Computed values

AlY2InN4 (I-4) was studied in HSE06, where its computed Eg equals 3.0 eV.

Within SCAN, AgIn2PS2 (I-4m2) (remark: doubtful: it includes the strain energy of another functional's geometry) is found to have a ΔEf of -0.5 eV/atom.